First-principles data

Within HSE06 on r2SCAN geometries, an In atom (bonded to 5 O and 1 H; to 5 O without the defect; 2.15 Å from the defect) at an O vacancy holding one H (charge -1; as H on metal; the missing O was bonded to 1 In and 2 Ga; nearest metals Ga at 1.8 Å, In at 2.4 Å, Ga at 2.8 Å, In at 3.4 Å and Ga at 3.5 Å) in amorphous In-Ga-Zn oxide (In:Ga:Zn = 3:2:1) (remark: such values missed their lab check, which had only other elements; a learned potential made the glass; it may ionize in a larger cell; metals trap two of the electrons, and in HSE06 such forms are almost never as stable as charge +1) is found to have a ¹¹⁵In quadrupolar coupling constant C_Q of 241 MHz.
Within HSE06 on r2SCAN geometries, an In atom (neighbours O at 2.14, 2.16, 2.16, 2.21, 2.34 and 2.39 Å; nearest metal Zn at 3.07 Å; 2.65 Å from the defect) at interstitial H (charge +1; as a hydroxyl; nearest metals In at 2.5 Å, In at 2.6 Å, In at 2.6 Å, In at 2.7 Å and Ga at 2.8 Å) in amorphous 4:1:1 indium-gallium-zinc oxide (remark: such values missed their lab check, which had only other elements; a learned potential made the glass) is found to have a ¹¹⁵In quadrupolar coupling constant C_Q of 254 MHz and an electric-field-gradient (EFG) asymmetry η of 0.51.
An In atom (bonded to 5 O at 2.15 to 2.22 Å) in amorphous 1:2:1 indium-gallium-zinc oxide (pristine, quenched model 7) was studied in HSE06 on r2SCAN geometries (remark: such values missed their lab check, which had only other elements; a learned potential made the glass), where its ¹¹⁵In quadrupolar coupling constant C_Q equals -170 MHz.
An In atom (bonded to 5 O; 3.23 Å from the defect) at two interstitial H from a split H2 (charge 0; as one H on metal and a hydroxyl; the metals nearest to either H are Zn at 1.7 Å, Zn at 1.7 Å, Zn at 2.3 Å, Ga at 2.4 Å and Ga at 2.6 Å) in amorphous InGaZnO4 of low density (5.53 g/cm³) was studied in HSE06 on r2SCAN geometries (remark: such values missed their lab check, which had only other elements; a learned potential made the glass), where its ¹¹⁵In quadrupolar coupling constant C_Q equals -195 MHz.
Within r²SCAN, an In atom (neighbours O at 2.08, 2.21, 2.24 and 2.27 Å; H at 1.79 Å; nearest metal In at 3.31 Å; 1.79 Å from the defect) at an O vacancy holding one H (charge +1; as H on metal; the missing O was bonded to 3 In and 1 Zn; nearest metals In at 2.0 Å, Zn at 2.3 Å, In at 2.4 Å, In at 2.5 Å and Zn at 2.8 Å) in amorphous 2:1:3 indium-gallium-zinc oxide (remark: such values missed their lab check, which had only other elements; a learned potential made the glass) is found to have a ¹¹⁵In quadrupolar coupling constant C_Q of -414 MHz and an electric-field-gradient (EFG) asymmetry η of 0.27.
An In atom (bonded to 5 O at 2.07 to 2.31 Å) in amorphous In-Zn-O with In:Zn = 1:2 (pristine, quenched model 6) was studied in r²SCAN (remark: such values missed their lab check, which had only other elements; a learned potential made the glass; the sign means little, as η is near 1), where its ¹¹⁵In quadrupolar coupling constant C_Q equals -190 MHz and its electric-field-gradient (EFG) asymmetry η equals 0.94.
Within LAK on r2SCAN geometries, an In atom (bonded to 6 O; 2.74 Å from the defect) at interstitial H (charge -1; as H on metal; nearest metals In at 1.8 Å, Ga at 2.1 Å, In at 2.7 Å, In at 2.9 Å and In at 3.3 Å) in amorphous In-Ga-O with In:Ga = 3:1 (remark: such values missed their lab check, which had only other elements; a learned potential made the glass; usually not the lowest form at this charge) is found to have a ¹¹⁵In quadrupolar coupling constant C_Q of 311 MHz.
Within LAK on r2SCAN geometries, an In atom (bonded to 5 O; to 6 O without the defect; 2.49 Å from the defect) at an O vacancy (charge 0; the missing O was bonded to 4 In; nearest metals In at 1.9 Å, In at 2.3 Å, In at 2.5 Å, In at 2.7 Å and Zn at 3.1 Å) in amorphous In-Zn-O with In:Zn = 5:1 (remark: such values missed their lab check, which had only other elements; a learned potential made the glass; it may ionize in a larger cell) is found to have a ¹¹⁵In quadrupolar coupling constant C_Q of 320 MHz.